Computed values

revPBE run on B2 MnV, (1 1 0) facet, 9.9 Å slab (remark: doubtful) finished: electronic DOS in a window of about ±0.2 eV centered on the Fermi energy = 0.847 states/eV per atom
DFT-LDA run on titanium tantalum niobium carbide (TiTaNbC₃) in I4mm, (1 1 0) facet, 4.4 Å slab finished: electronic DOS in a window of about ±0.2 eV centered on the Fermi energy = 0.401 states/eV per atom